First-principles data

According to PBEsol ΔSCF on HSE06 geometries, a Ge atom (bonded to 4 Ge at 2.45 to 2.46 Å; 8.4 Å into the Ge from the interface) in a stack of GeO2 on Ge(001) (remark: atoms' shifts narrowly missed their lab check; one small model of the interface) has a ΔBE(Ge 2p) vs. the mean in the Ge interior of 0.01 eV, a Ge 2p XPS shift (initial-state part, referenced to the average peak position inside the Ge) of 0.01 eV and a final-state term of ΔEB(Ge 2p) relative to the mean line in the Ge interior of 0.00 eV. At the DFT-r2SCAN level, an In atom (bonded to 6 O; 3.30 Å from the defect) at interstitial H (charge +1; as a hydroxyl; nearest metals In at 2.5 Å, In at 2.6 Å, In at 2.7 Å, In at 2.7 Å and Ga at 3.2 Å) in amorphous oxide of In and Ga in the atomic ratio 2:1 (remark: such values missed their lab check, which had only other elements; a learned potential made the glass; the sign means little, as η is near 1) shows a ¹¹⁵In nuclear quadrupole coupling constant (C_Q) of 214 MHz and a quadrupole asymmetry parameter η of 0.92. According to HISS, a Cu_Zr center in monoclinic ZrO2 (N↑ − N↓ equivalent to 1 μB at q = -2 and 0 μB at q = -3) (remark: such values missed their lab check) has an Eem for electron capture at q = -2 (vertical, if radiative) of 0.17 eV and a vertical photoionisation energy for electron release from charge state -3 of 2.57 eV. At the PBEsol on r²SCAN geometries level, Be on N's site in TiN in Fm-3m (remark: not checked against measurements) shows a heat of solution of beryllium (references: bulk Be, N2) of 5.13 eV. At the ωB97M-V//ωB97X-D3(BJ) level, the gas-phase dissociation CrCp(NH2)⁻ → CrCp⁻ + NH2 (remark: not checked against measurements) shows a dissociation energy at 0 K of 3.15 eV. At the DFT-HSE06 level, the Ti_Hf-B_Si complex in zircon-type HfSiO4 (minimum-energy configuration at every charge state) (remark: the pair may not be bound; its two charges lie on unlike sites or axes; not checked against measurements) shows an ε(-/2-) − Ev of 4.30 eV, a pressure coefficient of ε(-1/-2) − EV of 34 meV/GPa and a pressure derivative of the (-1/-2) level depth below the conduction-band minimum of -10 meV/GPa. According to RPBE//rev-vdW-DF2, the reaction CH3CH2OH* → CH3CH2O* + H* on Ru(0001) precovered with 5.9 CH3 per nm² (1.02 nm² cell) (remark: it binds differently on the clean surface) has a ΔETS relative to the clean surface (gas-phase reference for both) of 0.31 eV. According to r²SCAN+rVV10, the etch step (*N)2(*NH)SiF + HF(g) + H2O(g) → (*N)2SiF2 + *NH2 + H2O(g) (HF breaking the Si-N back bond (to *NH), with H2O as the proton's relay) on NH2/NH-terminated a-Si3N4 (4.3 NH2 nm⁻², 4.3 NH nm⁻²) (cleavage of the 1.70 Å bond of the Si initially coordinated by F at 1.61 Å and N at 1.70, 1.78 and 1.82 Å, cell area 1.16 nm²) (remark: not checked against measurements; one patch of a glass that a learned potential made; one site of one small amorphous model; the surface is metastable, as it has a lower form) has an energy change on co-adsorbing the two unreacted molecules (negative means bound) of -1.66 eV. According to r²SCAN ΔSCF on r²SCAN+rVV10 geometries, a C atom (bonded to 3 H and N; C-N 1.45 Å; one of 4 alike) of intact adsorbed Hf(NMe2)4 on hydroxylated (0001) slab of wurtzite ZnO (bridging OH: 5.6 nm⁻²) (adsorbed at a surface density of 0.92 × 10¹⁴ per cm²) (remark: its lab check passed, but had no case like this; the slab has an unscreened polarization field; the slab's own field lowers the top's lines by roughly 0.2 eV against the substrate's; a bond of the surface opens) has a C 1s BE (vs. E_vac of the adsorbate-free surface, one-point calibration to experiment) of 288.28 eV. According to DFT (LDA), a (110) superlattice composed of the perovskites BaTiO3 and BaZrO3 (period of 3 + 1 cation planes, relaxed to zero stress) (remark: not checked against measurements) has a formation energy relative to 0.75 perovskite BaTiO3 + 0.25 perovskite BaZrO3 of 26.1 meV per formula unit. At the DFT-HSE06 level, vacant O site near the boundary between non-crystalline La2O3 and non-crystalline HfO2 (within a-La2O3, 4.9 Å beyond interface 1, first shell of 4 La) (remark: one site in one model; the glass itself may hold the carrier; this method missed its lab check; includes rebonding) shows an energy of the vertical -2 → -1 charge transition level measured from the valence band edge of amorphous La2O3 of 3.96 eV, a lattice relaxation energy following the vertical -2 → -1 transition of 0.61 eV and a ΔQ = (Σ mi ΔR_i²)^½ between charge states -1 and -2 of 5.9 amu^½ Å. According to RPBE//r²SCAN+rVV10, the reaction NH2(g) + H* → NH3(g) (abstraction by a radical) at a surface C atom on H-covered diamond(111) (0.88 nm² cell) (remark: not checked against measurements) has a ΔE_ads before reaction (negative if bound) of 0.00 eV, an energy of the separated products relative to the separated reactants of -0.54 eV, a reaction energy from separated reactants to adsorbed products, before desorption of -0.52 eV and an energy of desorption of the gaseous product of -0.03 eV. According to r²SCAN + a Boltzmann size-effect model, LaCu2Si2 in I4/mmm, No. 139 ((101) surface orientation, [010] transport direction, no grain boundaries, purely diffuse surface scattering) (remark: not checked against measurements; its bulk resistivity comes from a calculation that missed its lab check) has a ρ_film (5 nm, 295 K) of 32.7 μΩ cm, a ρ_film (10 nm, 295 K) of 23.2 μΩ cm and a ρ_film (20 nm, 295 K) of 18.0 μΩ cm. At the DFT-r2SCAN level, a Br_O center in α-quartz GeO2 in P3_121, No. 152 shows a number of unpaired electrons per defect of charge +3 of 0.0, a number of unpaired electrons per defect of charge +1 of 0.0, a number of unpaired electrons per defect of charge 0 of 1 and a number of unpaired electrons per defect of charge -1 of 0.0. According to r²SCAN ΔSCF, an O atom (neighbours Ga at 1.82 Å (which has 4 O), Zn at 1.91 Å (4 O), Zn at 1.98 Å (4 O); 3.44 Å from the defect) at an O vacancy holding two H (charge 0; as two H on metals; the missing O was bonded to 2 Ga and 1 Zn; nearest metals Ga at 1.8 Å, Ga at 1.9 Å, Zn at 2.4 Å, Zn at 2.6 Å and Ga at 3.4 Å) in amorphous oxide of Ga and Zn in the atomic ratio 1:1 (remark: not checked against measurements; a learned potential made the glass; includes a lasting rearrangement of the glass) has an O 1s chemical shift in binding energy, referenced to the average of all O sites in the defect-free film of -0.48 eV. According to DFT-PBEsol, the band of the bend of OH bonded to Si (the highest in wavenumber of 3 such; one mode per cell) at the reacting site before the step Sn-O-H* + HfCl4 → Sn-O-HfCl3* + HCl (earlier: SnCl4 binds at O-H and loses Cl as HCl, then H2O replaces the grafted group's Cl with OH, releasing HCl (three times)) on α-cristobalite SiO2(101) with 4.9 single silanols per nm² (1.6 nm² cell) (remark: not checked against measurements) has an IR intensity per cell with the field normal to the surface of 17 km/mol. At the DFT-HSE06 level, a W_i center in GaN (charge +2, spin 1, about Cs symmetry, nucleus: Ga with 4 N at 1.91 to 2.00 Å, 2.86 Å from the atom with the most spin) (remark: the isotropic part lacks core polarization) shows an isotropic hyperfine parameter a(⁶⁹Ga) of 45.2 MHz and a b(⁶⁹Ga) (axial hf term, A∥ = a + 2b) of 2.23 MHz. At the r²SCAN+rVV10//rev-vdW-DF2 level, Si3H8* → SiH3SiH2SiH2* + H* on CoSi(100) (Co/Si-terminated) with 3.2 nm⁻² of preadsorbed N,N'-dimethylacetamidinate (1.56 nm² cell, Me-amd: N,N'-dimethylacetamidinate) (remark: the same calculation in rev-vdW-DF2 missed its lab check on clean surfaces' barriers; the layer has a lower arrangement that the search missed; the slab's lower magnetic state isn't used; the clean surface's cell may differ in width; the clean surface's value is doubtful) shows a ΔETS relative to the clean surface (gas-phase reference for both) of 3.12 eV. At the transition-state theory on HSE06-D3(BJ) on r²SCAN+rVV10 geometries level, an isolated Ne atom on a freestanding graphene monolayer with a single C vacancy defect (remark: not checked against measurements; a lower path may be missing; rough, by a factor of ten or more; no tunnelling) shows a log₁₀ of the per-pore translocation rate in s⁻¹ from gas at 25 °C and 1 bar of -113.3 and a log₁₀ of the per-pore translocation rate in s⁻¹ from gas at 400 °C and 1 bar of -46.8. At the DFT-HSE06 level, Al on Sn's site next to Ta on Sn's site in rutile SnO2 in P42/mnm (charge +1, spin 1/2, about Cs symmetry, nucleus: O with 1 Al at 2.03 Å and 2 Sn at 2.21 to 2.25 Å, with the most spin) shows a p-orbital spin population in the atom's PAW sphere of 0.699 electrons. At the DFT-PBEsol level, the band of the antisymmetric C-H stretch of CH3 bonded to Al (2 modes per cell) at the reacting site after the step O-H* + O-AlMe2* → (O)2AlMe* + CH4 (earlier: AlMe3 monomer binds at O-H and loses Me as CH4) on amorphous InGaZnO4 slab bearing 6.9 OH per square nanometer of surface (1.2 nm² per periodic cell) (remark: not checked against measurements; one small patch, and a learned potential made the glass; another conformer than in r2SCAN+rVV10; the product may have lower forms; rough, from few k-points) shows an in-plane IR intensity per cell (x + y) of 21 km/mol. At the PBEsol ΔSCF on r²SCAN+rVV10 geometries level, an O atom (bonded to 2 Si of the surface) of reacted SOCl2 (split into Cl2S (with no bond to the surface) and O (on Si)) on (2×1)-reconstructed Si(100) surface with one Si–OH and one Si–H per dimer, all Si–OH on the same side of the row (adsorbed at a surface density of 0.85 × 10¹⁴ per cm²) (remark: not checked against measurements; the surface is metastable, as it has a lower form; other products may be lower) shows an EB(O 1s) − EB(O 1s, O bonded to S in SOCl2 gas) of -3.49 eV. According to HSE06 on r²SCAN geometries, an O atom (bonded to 3 In and 1 Ga; 2.99 Å from the defect) at an O vacancy holding two H (charge 0; as two H on metals; the missing O was bonded to 2 In and 2 Ga; nearest metals Ga at 1.8 Å, In at 2.3 Å, Ga at 2.5 Å, In at 2.6 Å and Ga at 3.5 Å) in amorphous oxide of In and Ga in the atomic ratio 3:1 (remark: such values missed their lab check; a learned potential made the glass) has a C_Q(¹⁷O) of -3.25 MHz. At the r²SCAN on r²SCAN+rVV10 geometries level, the reaction Ge-Ge + HCl → Ge-Cl + H-Ge of one molecule with one Ge-Ge bond in amorphous GeSe (at one 2.52 Å bond picked as typical, with the attacked Ge bonded to 4 Ge, and the leaving Ge to 2 Se and 2 Ge at angles of 85°, 114° and 120° to the bond) (remark: barely checked against measurements; a learned potential made the glass; other bonds change too; probably about 0.2 eV too low, to judge by coupled cluster on molecules) shows a ΔE‡ (relative to the separated gas molecule and glass) of 2.18 eV and an activation energy Ea from the lowest-energy pre-reaction state at the bond of 1.35 eV.